When HfTi₂SnS₈ in P3m1 (at a pressure of 3 GPa) is calculated with rVV10, the average volume per atom is 20.3 Å³ per atom. When WTaSi₄C₆ in P3m1 is calculated with PBEsol, the average volume per atom is 11.4 Å³ per atom. When Sc₃FeO₆ in Cmc2₁ is calculated with r2SCAN (remark: not the ground state), the average volume per atom is 11.2 Å³ per atom. When CaMg2Ru in Cmcm is calculated with r2SCAN, the average volume per atom is 22.1 Å³ per atom. When CdHgSSe in P3m1 (under biaxial strain of -1.6% in the (0001) plane) is calculated with MACE-MPA-0 (machine-learned potential), the average volume per atom is 28.1 Å³ per atom. When Cr₆AlP in Pm3̄ is calculated with SevenNet-l3i5 (machine-learned potential), the average volume per atom is 11.6 Å³ per atom. We ran r2SCAN on NbInF₃ in Pm3̄m (remark: doubtful: two programs disagree under PBEsol) and found that its average volume per atom is 15.8 Å³ per atom. We ran r2SCAN on Mn4Co5 in I4/mmm (+1.2% uniaxial strain along [100]) and found that its average volume per atom is 12.2 Å³ per atom. We ran PBEsol on Hf₂Ni₃CuGa₂ in P3m1 and found that its average volume per atom is 14.1 Å³ per atom. When Nb₄AlSn in I422 is calculated with PBEsol, the average volume per atom is 18.2 Å³ per atom. When MgHg₇S₄Se₄ in P3m1 is calculated with PET-OMat-S (machine-learned potential), the average volume per atom is 28.4 Å³ per atom. When CSe₂ in Cmce (at a pressure of 4.5 GPa) is calculated with r2SCAN+rVV10, the average volume per atom is 21.9 Å³ per atom.